Simulation summary

compound, symmetry, functional, result
HfFe2B2, I4/mmm, PBEsol, lattice constant a 3.370 Å; lattice constant c 8.888 Å; density 10.26 g/cm³; mean distance to the nearest neighbour 2.104 Å; shortest distance from Hf to its first shell of neighbours 2.557 Å; longest distance from Hf to its first shell of neighbours 2.789 Å
Kr, No. 194, rVV10, shear modulus (Hill average) 2.69 GPa; Young's modulus (Hill average) 6.92 GPa; energy relative to the fcc structure -0.02 meV/atom; Poisson's ratio (Hill average) 0.285